LDA run on tetragonal PtRh (space group P4/mmm) (remark: doubtful) finished: average v_F = 4.044 10⁵ m/s
r²SCAN run on C5Ge3Si2 (space group R3m) finished: mean atomic volume = 12 Å³ per atom
HSE06+BSE run on AlB5N6 (space group P3m1), +2.25% biaxial strain in the (0001) plane finished: E_b^exc of the direct-exciton ground state = 0.743 eV, energy of the lowest optically active exciton = 5.923 eV, BSE refractive index at 589 nm = 2.154
HSE06+D3 run on orthorhombic CClN (space group Pmmn), at 3 GPa finished: softest optical mode frequency at q = 0 (negative if unstable) = 87.48 cm⁻¹
rSCAN run on orthorhombic Pt2IrZn (space group Cmmm) finished: formation energy from the elements = -0.3 eV atom⁻¹
rVV10 run on Ge3SbGaTe6 (space group R3m) finished: formation energy from the elements = -0.1 eV atom⁻¹
r²SCAN run on AgBeAs (space group P63/mmc) finished: mean atomic volume = 17 Å³ per atom
r²SCAN run on tetragonal Al4N2PAs (space group I-42m) finished: mean atomic volume = 15 Å³ per atom